First-principles data

Q: What does DFT (r2SCAN) give for nickel substituting for palladium (next to 4 Au, 7 Pd and 1 W) in orthorhombic WPd₄Au (Pmmm) (1-in-24 replacement)?
A: The lattice constant a is 2.788 Å, the lattice constant b is 3.966 Å, the lattice constant c is 8.246 Å, the mean distance from the doped site to its 12 nearest neighbours is 2.769 Å and the change in volume per atom is -0.639 %.

Q: What does r2SCAN+rVV10 give for bismuth substituting for platinum in trigonal Sn₃PtS₃Se₅ (P3m1) (1-in-4 replacement)?
A: The lattice constant a is 3.755 Å, the lattice constant c is 23.95 Å, the mean distance from the doped site to its 6 nearest neighbours is 2.763 Å and the change in volume per atom is 2.226 %.